Simulation summary

Y2Pt (Pnma, no. 62) by DFT (r2SCAN) => energy of formation -1.00 eV/atom
BaSrH4 (Pmc21, no. 26) by rev-vdW-DF2 => energy of formation -0.60 eV/atom
HgZn2F6 (P-31m, no. 162) by hybrid DFT (HSE06) => calculated band gap 4.07 eV
Pd8P (I4/mmm, no. 139) by DFT (r2SCAN) => net moment 0.00 μB/atom